DFT results

Formula, Symmetry, Case, Method, Average volume per atom [Å^3/atom]
TaGe, P63/mmc, -, PET-MAD-S 1.6 (machine-learned potential), 21.6
SnSi3O8, C2, -, rigid-ion Morse (force field), 14.8
Ga6AlSb7, Imm2, +1% biaxial strain in the (001) plane, r²SCAN, 29.3
SnPb6SeTe6, R3m, -, PBE, 34.2